DFT (r2SCAN) gives La₄Fe₆O₁₅(201) [Cm] a surface energy of 1.1 J/m².
r2SCAN+rVV10 gives K₃SbTe₃Se(10-11) [R3m] a surface energy of 0.3 J/m².
DFT (r2SCAN) predicts that BeSiP₂(110) [I-42d] has a surface energy of 1.2 J/m².
r2SCAN+rVV10 gives the (112) surface of AgCuZnGeTe4 [I-4] a surface energy of 0.5 J/m².
DFT (r2SCAN) predicts that Mn₃FeTiN₄(201) [Cmm2] (remark: may be polar) has a surface energy of 1.3 J/m².
DFT (r2SCAN) gives the (310) surface of HfMn [Pm-3m] a surface energy of 1.8 J/m².
DFT (r2SCAN) predicts that ZrTi₃CrMn₃Fe₄(10-2) [Pm] has a surface energy of 2.4 J/m².
DFT (r2SCAN) predicts that Nb₁₀V₁₄InSn₇H₂(001) [Cmmm] has a surface energy of 1.9 J/m².
r2SCAN+rVV10 gives Pb₃YbSn₂S₈(101) [P1] (remark: perhaps lowered by a distortion) a surface energy of 0.4 J/m².
r2SCAN+rVV10 predicts that Fr₂Nd₂MgCdPo₆(11-21) [P3m1] has a surface energy of 0.4 J/m².
r2SCAN+rVV10 gives a (0001) slab of arsenic telluride (As₂Te₃) [P6₃cm] (remark: may be polar) a surface energy of 0.3 J/m².
DFT (r2SCAN) predicts that Mo₄Ni₃Si₅(013) [Amm2] (non-spin-polarized) has a surface energy of 1.8 J/m².
DFT (r2SCAN) gives L21 Fe₂TiSi(331) (non-spin-polarized) a surface energy of 3.3 J/m².
r2SCAN+rVV10 predicts that the (101) surface of Tl4SnS4 [P2/m] has a surface energy of 0.2 J/m².
r2SCAN+U gives MnFe₆In₄SnO₁₈(10-10) [P312] (remark: may be polar) a surface energy of 1.4 J/m².
DFT (r2SCAN) gives LuRu₂Si₂(105) [I4/mmm] a surface energy of 1.9 J/m².
r2SCAN+rVV10 gives Cu₃ZnTe₄(100) [I-42m] a surface energy of 0.5 J/m².
DFT (r2SCAN) gives W₂Re₁₀C₇(01-15) [R-3m] a surface energy of 3.8 J/m².
r2SCAN+D4 gives La₄SbO₄I(131) [Cmmm] a surface energy of 0.8 J/m².
r2SCAN+rVV10 predicts that TlGeTe(01-12) [R-3m] (remark: perhaps lowered by a distortion) has a surface energy of 0.3 J/m².
DFT (r2SCAN) predicts that Hf₂ZrTaFe₈(0001) [P3m1] has a surface energy of 2.5 J/m².
DFT (r2SCAN) gives CdCr₂SeS₃(121) [Imm2] (remark: may be polar) a surface energy of 0.8 J/m².
r2SCAN+rVV10 gives Hg₂AuGaTe₄(102) [I-42m] a surface energy of 0.3 J/m².
DFT (r2SCAN) gives the (0001) surface of LiBe4P3 [R-3m] (remark: may be polar) a surface energy of 1.2 J/m².